Simulation summary

KVB2O6 [Cm] was studied in DFT-r2SCAN, where its density ρ equals 2.67 g cm⁻³ and its cohesive energy per atom equals 6.02 eV atom⁻¹. Within r2SCAN+rVV10, Ba2AsCl [C2/c] is found to have a density ρ of 4.45 g cm⁻³, an energy relative to competing phases of -16 meV atom⁻¹ and a cohesive energy per atom of 4.24 eV atom⁻¹. Within r2SCAN+rVV10, CsLaSe2 [R-3m] is found to have a density ρ of 4.99 g cm⁻³, an energy relative to competing phases of -126 meV atom⁻¹ and a cohesive energy per atom of 4.70 eV atom⁻¹. Within DFT-r2SCAN, BaRh2Ge2 [I4/mmm] is found to have a density ρ of 7.58 g cm⁻³, a cohesive energy per atom of 4.96 eV atom⁻¹ and a density of states at the Fermi level of 0.224 per eV per atom. Within DFT-r2SCAN, Ra2LaSbO6 [Fm-3m] is found to have a density ρ of 8.05 g cm⁻³ and a cohesive energy per atom of 5.46 eV atom⁻¹. Ba2MnZn2As2O2 [I4/mmm] was studied in DFT-r2SCAN, where its density ρ equals 6.13 g cm⁻³, its energy relative to competing phases equals 0 meV atom⁻¹, its cohesive energy per atom equals 3.96 eV atom⁻¹ and its density of states at the Fermi level equals 0.05 per eV per atom. OsBeGe [P3212] was studied in DFT-r2SCAN, where its density ρ equals 12.34 g cm⁻³, its energy relative to competing phases equals 29 meV atom⁻¹ and its cohesive energy per atom equals 5.41 eV atom⁻¹. Within DFT-PBEsol, Ca2BeGe2O7 [P-421m] is found to have a density ρ of 3.93 g cm⁻³. Within rev-vdW-DF2, AlBrCl4 [C2/c] is found to have a density ρ of 2.64 g cm⁻³ and an energy relative to competing phases of 34 meV atom⁻¹. La2ZnO2S2 [P42/nmc] was studied in DFT-r2SCAN, where its density ρ equals 5.40 g cm⁻³, its energy relative to competing phases equals 52 meV atom⁻¹ and its cohesive energy per atom equals 5.69 eV atom⁻¹. Rb2NiF6 (rubidium hexafluoronickelate(IV)) [Fm-3m] was studied in DFT-r2SCAN, where its density ρ equals 3.84 g cm⁻³, its energy relative to competing phases equals -119 meV atom⁻¹ and its cohesive energy per atom equals 3.77 eV atom⁻¹. SrZnCl4 [I41/a] was studied in r2SCAN+rVV10, where its density ρ equals 3.28 g cm⁻³, its energy relative to competing phases equals -9 meV atom⁻¹ and its cohesive energy per atom equals 3.67 eV atom⁻¹. LuRuSi [Pnma] was studied in DFT-r2SCAN, where its density ρ equals 9.90 g cm⁻³, its energy relative to competing phases equals -34 meV atom⁻¹, its cohesive energy per atom equals 6.00 eV atom⁻¹ and its density of states at the Fermi level equals 0.72 per eV per atom. Within DFT-r2SCAN, Ti2SiSb [P63/mmc] is found to have a density ρ of 5.41 g cm⁻³, a cohesive energy per atom of 4.70 eV atom⁻¹ and a density of states at the Fermi level of 0.785 per eV per atom. Ti2AuC MAX phase was studied in DFT-r2SCAN, where its density ρ equals 9.14 g cm⁻³, its energy relative to competing phases equals 33 meV atom⁻¹, its cohesive energy per atom equals 5.83 eV atom⁻¹ and its density of states at the Fermi level equals 0.83 per eV per atom. cubic cadmium peroxide [Pa-3] was studied in DFT-r2SCAN, where its density ρ equals 6.39 g cm⁻³, its energy relative to competing phases equals 176 meV atom⁻¹ and its cohesive energy per atom equals 2.90 eV atom⁻¹. CaCu2Al3 [P6/mmm] was studied in DFT-r2SCAN, where its density ρ equals 4.06 g cm⁻³, its energy relative to competing phases equals -9 meV atom⁻¹, its cohesive energy per atom equals 3.80 eV atom⁻¹ and its density of states at the Fermi level equals 0.25 per eV per atom. AgPbO2 [C2/m] was studied in DFT-r2SCAN, where its density ρ equals 8.07 g cm⁻³, its energy relative to competing phases equals 63 meV atom⁻¹ and its cohesive energy per atom equals 3.56 eV atom⁻¹. Be2ZrN2 [P-3m1] was studied in r2SCAN+rVV10, where its density ρ equals 5.37 g cm⁻³, its energy relative to competing phases equals 181 meV atom⁻¹, its cohesive energy per atom equals 5.94 eV atom⁻¹ and its density of states at the Fermi level equals 0.12 per eV per atom. HoPd2In Heusler compound was studied in DFT-r2SCAN, where its density ρ equals 10.77 g cm⁻³, its energy relative to competing phases equals -21 meV atom⁻¹ and its density of states at the Fermi level equals 0.46 per eV per atom. Within r2SCAN+rVV10, CsBi2ClF6 [R-3m] is found to have a density ρ of 5.92 g cm⁻³ and a cohesive energy per atom of 3.77 eV atom⁻¹. In experiments on SrO (Fm-3m), the cohesive energy is 240 kcal/mol. In experiments on SrO (rock-salt, Fm-3m), the density is 5.1 g/cm³. SrO (strontium monoxide) [P63/mmc] was studied in r2SCAN+rVV10, where its density ρ equals 5.10 g cm⁻³ and its cohesive energy per atom equals 5.39 eV atom⁻¹. Ca2ScNbO6 [C2/m] was studied in DFT-r2SCAN, where its density ρ equals 4.23 g cm⁻³, its energy relative to competing phases equals 23 meV atom⁻¹ and its cohesive energy per atom equals 6.57 eV atom⁻¹. YAlGe [Cmcm] was studied in DFT-r2SCAN, where its density ρ equals 5.15 g cm⁻³, its energy relative to competing phases equals -33 meV atom⁻¹, its cohesive energy per atom equals 4.59 eV atom⁻¹ and its density of states at the Fermi level equals 0.26 per eV per atom.